First-principles data

| Compound | Symmetry | Functional | Result |
|---|---|---|---|
| MnFeRhSi | F4̄3m | r²SCAN | largest spin moment within a sphere 3.37 μB |
| Y4Rh3Pd | P4/mmm | r²SCAN | states at the Fermi level 0.53 per eV per atom |
| SrNi₄In₆ | I4̄2m | r²SCAN | elastic constant (C11) 164 GPa; elastic constant (C12) 34.4 GPa; elastic constant (C13) 56.6 GPa; elastic constant (C33) 156 GPa; elastic constant (C44) 49.9 GPa; elastic constant (C66) 33.1 GPa |
| TlAg₂PdBr₈ | P2/m | HSE06 | sizes of the largest moments within atomic spheres (Pd) 0.55 μB |
| EuVO₂(SeO₃)₂ | P1̄ | r²SCAN | electrons per atom (filled shells, Se 4p) 2.1; band centre from the valence band top (filled shells, Se 4p) -4.76 eV; electrons per atom (filled shells, O 2p) 4.8; band centre from the valence band top (filled shells, O 2p) -2.60 eV |
| Rb₂U₃HfO₁₂ | R3̄m | r2SCAN shifted to the HSE06 gap + SOC | refractive index at long wavelengths 1.93; electronic permittivity 3.74; refractive index at 589 nm 1.99; birefringence at long wavelengths 0.004; birefringence at 589 nm 0.016; Abbe number 22 |
| CoNi | Pmmn | r²SCAN | unscreened plasma energy of free electrons 6.86 eV; least unscreened plasma energy over polarisations 6.46 eV; plasmonic quality −ε1/ε2 at 633 nm 0.42; sunlight absorbed by an opaque piece 29 %; daylight through a 10 nm film 15 %; width of hyperbolic range 0.00 eV |
| Ca₃GaAlSn₂ | Imm2 | r²SCAN | resistivity times mean free path along worst axis 181 ×10⁻¹⁶ Ω m² |
| SrPt₂SnSb | P2₁/m | r²SCAN | mean Bader charge (Sr) 1.45 e; mean Bader charge (Pt) -1.15 e; mean Bader charge (Sn) 0.52 e; mean Bader charge (Sb) 0.35 e |
| C₄H₁₂N₁₄O₂ | P2₁/c | HSE06 | calculated band gap 4.44 eV |
| C₁₁H₆Cl₂FN | P1̄ | r2SCAN+rVV10 | electrons per atom (filled shells, Cl 3p) 5.0; band centre from the valence band top (filled shells, Cl 3p) -3.21 eV; electrons per atom (filled shells, F 2p) 5.3; band centre from the valence band top (filled shells, F 2p) -5.94 eV |
| C₉H₁₃ClO₄ | P2₁ | r2SCAN+rVV10 | electrons per atom (filled shells, Cl 3p) 5.2; band centre from the valence band top (filled shells, Cl 3p) -1.82 eV |